First-principles data

Formula & Symmetry & Theory & Crystallographic density Dx [g/cm³] & Mean nearest-neighbour distance [angstrom] & a-axis lattice constant [angstrom] & c [angstrom] & Mean distance d_avg of the 4 nearest atoms from the Se site [angstrom] & experiment \\
\hline
AgAlSe2 & R-3m, #166 & r²SCAN & 5.256 & 2.490 & 3.734 & 22.98 & 2.529 & AgAlSe2 (chalcopyrite, I-42d): density = 5.07 g/cm³ (X-ray) \\